PdZnF4 in I-4, Cl substituting for F, 1 in 16 by HSE06 hybrid DFT => substitution energy 1.5 eV
SrZn2F6 in P-31m, (11-20)-oriented surface, film thickness 8.0 Å by HISS => electron affinity 2.5 eV
K3NaFe2O8 in P-3m1, Co substituting for Fe, 1 in 6 by HSE06 hybrid DFT => largest spin moment on one atom 1.491 μB
Pd4Al7Co in Amm2, intermediate pair configuration by r2SCAN meta-GGA => largest spin moment on one atom 1.991 μB
WC-type WN, F incorporated on the N sublattice, doped with 5.56% fluorine by r2SCAN+SOC => density of states within about 0.4 eV of the Fermi level 0.434 states/eV per atom
KF in Pm-3m, (110)-oriented surface, film thickness 6.7 Å by HLE17 => electron affinity 1.0 eV
Nb2CoSi2 in C2/m by MACE-MPA-0 (machine-learned potential) => shear modulus (Hill average) 106.1 GPa, Young's modulus (Hill average) 276.2 GPa, Poisson's ratio (Hill average) 0.301, longitudinal speed of sound in a polycrystal 7.284 km/s, transverse speed of sound in a polycrystal 3.883 km/s, elastic Debye temperature 533.3 K
BaScCuTe2Se in Cmc21 by r2SCAN meta-GGA => density 5.694 g/cm³, mean distance to the nearest neighbour 2.694 Å, lattice constant a 4.227 Å, lattice constant b 14.59 Å, lattice constant c 10.97 Å, mean distance from Te to its nearest neighbour 2.622 Å
TaPd6Cu5 in Cmmm, (010) surface, 5.9 Å film by r2SCAN+SOC (remark: doubtful: it includes the strain energy of another functional's geometry) => surface energy 1.6 J/m²
HfMoSn2Se8 in C2/m by OFR2 (remark: not the ground state) => density of states within about 0.4 eV of the Fermi level 0.412 states/eV per atom, spin polarisation near the Fermi level 37.66 %, largest spin moment on one atom 1.473 μB
TiNiCu4Al2 in Pmmm, neutral Ni antisite on the Ti site, supercell size: 32 atoms, reference: pure elements by r2SCAN meta-GGA => formation energy 0.2 eV
NpIrSn in P-62m, Sb incorporated on the Sn sublattice, site fraction 1/9 by DFT-LDA => density of states within about 0.4 eV of the Fermi level 2.209 states/eV per atom, spin polarisation near the Fermi level 84.79 %, net spin moment of the cell 30.52 μB, largest spin moment on one atom 3.266 μB
Hf3Ti2In3 in P63/mcm by HSE12s => calculated band gap 0.0 eV
Rb2PdH4 in I4/mmm, (100)-oriented surface, film thickness 12.0 Å by r2SCAN+rVV10 => electron affinity 1.9 eV
Ni7Al3 in C2/m by MACE-MPA-0 (machine-learned potential) => formation energy -0.5 eV per atom
Nb5Se2 in I4/mmm, 2D slab, layer number N = 1 by DFT-LDA (remark: doubtful: it includes the strain energy of another functional's geometry) => formation energy -0.4 eV per atom